HSE06 ΔSCF on r2SCAN+rVV10 geometries run on bare (0001)-oriented β-Si3N4 surface, O atom (bonded to C; O-C 1.14 Å; one of 3 alike) of intact adsorbed Mo(CO)6, at a coverage of 0.67/nm² (remark: not checked against measurements; the surface is metastable, as it has a lower form; at best metastable, as a reacted form is lower) finished: core-level O 1s binding-energy shift relative to O bonded to C in gaseous hexacarbonylmolybdenum = -0.86 eV
rev-vdW-DF2 run on CH3CHOH(ads) on CH2CHCHCH2-precovered Ru(0001) with a CH2CHCHCH2 areal density of 2.0 × 10^14 cm⁻², 1.02 nm² surface supercell finished: shortest C–Ru bond length between adsorbate and surface = 2.14 Å, shortest O–Ru bond length between adsorbate and surface = 2.24 Å, longest C-H bond length in the adsorbate = 1.11 Å, C–C bond length in the adsorbate = 1.51 Å, C–O bond distance in the adsorbate = 1.49 Å, O–H bond distance in the adsorbate = 0.98 Å
PBEsol ΔSCF on r2SCAN geometries run on alpha-quartz GeO2 in P3121, Y incorporated on the Ge sublattice (Y_Ge), charge -1, atom: Ge with 4 O at 1.70 to 1.78 Å, 3.4 Å from the defect (remark: such values missed their lab check) finished: Ge 2p binding energy shift with respect to the pristine bulk = -1.06 eV
ωB97X-D3(BJ) run on post-reaction complex of the ligand exchange TaHI4 + AlH3 → TaH2I3 + AlH2I in the gas phase, calculated as a singlet finished: r_Al–I (bond formed during the reaction) = 2.48 Å, Mayer bond order of the Al–I bond formed in the reaction = 1.12
r2SCAN-D4//ωB97X-D3(BJ) run on gas-phase oxidative addition Rh(acac)(cod) + CH4 → RhH(acac)(CH3)(cod), acac: acetylacetonate, cod: 1,5-cyclooctadiene (remark: the same calculation in ωB97M-V missed its lab check on transition metals' reaction enthalpies; a species has a lower, rearranged form) finished: ΔH_rxn at 298 K = 98.6 kJ/mol
r2SCAN on PBEsol geometries run on CoSi2 in Fm-3m, random substitution of cobalt by rhodium, Co-site fraction 9%, overall site fraction 2.9/100 finished: approximate Co share of the projected DOS at the Fermi level = 72 %, approximate Si share of the projected DOS at the Fermi level = 22 %, approximate Rh share of the projected DOS at the Fermi level = 6 %
r2SCAN on r2SCAN+rVV10 geometries run on bare monoclinic HfO2(-111), C atom (bonded to 3 H and C; one of 3 alike) of intact adsorbed dicobalt hexacarbonyl tert-butylacetylene, coverage 0.76 per nm² (remark: at best metastable, as a reacted form is lower) finished: ground-state QTAIM charge of C = -0.02 e, Bader atomic charge q(C) in the core-hole final state, hole charge counted = -1.08 e, Bader electrons gained by the adsorbate upon core-hole creation (overestimates the charge transfer) = 0.12, max–min spread in initial-state C 1s chemical shifts among like atoms = 0.21 eV
PBE0-D3(BJ)//ωB97X-D3(BJ) run on gas-phase dissociation Co(EtCp)F → CoF + EtCp (remark: not checked against measurements; a ground state's spin is unsure) finished: bond dissociation energy (BDE) at 0 K = 3.51 eV
DD-PBE0 on HSE06 geometries run on wurtzite AlN, Ti-O pair (Ti_Al–O_N), charge q = 0, electron spin 1, symmetry ≈ Cs finished: net spin magnetization summed over all Al sites = 0.13 electrons, net spin magnetization summed over all N sites = 0.17 electrons, net spin magnetization summed over all O sites = 0.07 electrons, net spin magnetization summed over all Ti sites = 1.63 electrons
r2SCAN run on a-Ga-Zn-O (cation ratio Ga:Zn = 1:1), O atom (neighbours Ga at 1.81 Å (which has 4 O), Zn at 1.93 Å (4 O), Zn at 1.98 Å (5 O); 3.11 Å from the defect) at an O vacancy holding one H (charge -1; as H on metal; the missing O was bonded to 2 Ga and 1 Zn; nearest metals Zn at 1.7 Å, Ga at 1.9 Å, Zn at 2.5 Å, Zn at 3.0 Å and Ga at 3.1 Å) (remark: not checked against measurements; a learned potential made the glass; metals trap two of the electrons; includes a lasting rearrangement of the glass; without the cell's charged background, about 0.2 eV higher per unit of positive charge; with the core hole its sign may differ) finished: O 1s BE shift (initial state only) vs. mean O BE of the defect-free film = -0.65 eV, O 1s binding energy shift without final-state effects, relative to the same atom in the absence of the defect = -1.13 eV
binary-encounter-Bethe (BEB) theory on G0W0 levels//ωB97X-D3(BJ) run on gaseous HNMe2, name: dimethylamine (remark: not checked against measurements) finished: electron-impact total ionization cross section (TICS) at 10 eV = 0.114 Å², electron-impact total ionization cross section (TICS) at 12 eV = 0.389 Å², electron-impact total ionization cross section (TICS) at 15 eV = 1.04 Å², electron-impact total ionization cross section (TICS) at 20 eV = 2.94 Å², electron-impact total ionization cross section (TICS) at 30 eV = 5.84 Å², electron-impact total ionization cross section (TICS) at 50 eV = 8.30 Å²
HSE06 run on beta-Ga2O3, vacancy-Hf pair (v_Ga–Hf_Ga), 4-fold O-coordinated Ga site (mean distance 1.84 Å) and 4-fold O-coordinated Ga site (mean distance 1.84 Å), total magnetic moment 2 μB for q = +2 and 1 μB for q = +1 (remark: one charge is never the lowest (negative U); the pair isn't bound at some charges; the carrier changes its orbital on the way; one vibration describes it poorly; the host also self-traps holes; from an extrapolated curve; such barriers missed their lab check, and real ones can be far lower) finished: classical hole-capture energy barrier from the crossing of the configuration-coordinate curves, initial charge +1 = 0.04 eV
r2SCAN run on non-crystalline In–Ga–Zn oxide with [In]:[Ga]:[Zn] = 3:1:2, O atom (bonded to 3 In and 1 Ga; 3.85 Å from the defect) at an O vacancy holding one H (charge -1; as H on metal; the missing O was bonded to 1 In and 2 Zn; nearest metals Zn at 1.8 Å, Zn at 2.0 Å, In at 2.1 Å, In at 3.3 Å and Ga at 3.4 Å) (remark: not checked against measurements; a learned potential made the glass; it may ionize in a larger cell; metals trap two of the electrons, and in HSE06 such forms are almost never as stable as charge +1; without the cell's charged background, about 0.2 eV higher per unit of positive charge; with the core hole its sign may differ) finished: O 1s BE shift (initial state only) vs. mean O BE of the defect-free film = 0.05 eV, O 1s binding energy shift without final-state effects, relative to the same atom in the absence of the defect = 0.09 eV
harmonic transition-state theory on rev-vdW-DF2 run on Cl elimination from adsorbed SiH3Cl to adsorbed SiH3 on Si-terminated RhSi(011) (MnP-type, lattice axes b < a < c) carrying 10.1 F/nm², 1.58 nm² surface supercell (remark: this method missed its lab check on clean surfaces' barriers; the surface itself rearranges; the layer rearranges into a lower form than its reference; an adsorbed state may be short-lived; the layer has a lower arrangement that the search missed; the barrier may be too high, as the path starts above the reactants' lowest state; counts from the reactant's rearranged layer; the top may be too high, as its layer is in a higher form than the reactant's; may include a further rebuilding of the surface; a lower path, on which other bonds change too, may exist; DFT didn't follow the whole path) finished: decadic logarithm of the forward rate coefficient in s⁻¹ at 200 °C = -23.5, decadic logarithm of the forward rate coefficient in s⁻¹ at 300 °C = -17.2, decadic logarithm of the forward rate coefficient in s⁻¹ at 400 °C = -12.8
HSE06 run on theta-Al2O3, vacancy-Hf pair (v_O–Hf_Al), charge 0, spin 1/2, on the Al site with 6 O at a mean 1.93 Å and the O site with 3 Al at a mean 1.79 Å, about Cs symmetry, nucleus: Al with 3 O at 1.78 to 1.83 Å, 2.86 Å from the atom with the most spin, mean of 2 alike (remark: the isotropic part lacks core polarization) finished: ²⁷Al principal hyperfine constant Aii (smallest in magnitude) = 184 MHz, intermediate-magnitude principal value of the ²⁷Al hyperfine tensor = 192 MHz, largest-magnitude principal component of A(²⁷Al) = 233 MHz
r2SCAN with HSE06 band edges run on Zn2SnO4 in P4122, Sr incorporated on the Zn sublattice (Sr_Zn), 4c Wyckoff site, 4 O neighbors at an average of 1.99 Å, chemical potentials referenced to the elemental phases (Δμi = 0) (remark: not converged with the cell's size; not checked against measurements) finished: defect formation energy E^f for a mid-gap Fermi level = -2.27 eV, most stable charge state with the Fermi level at midgap = 0.00 e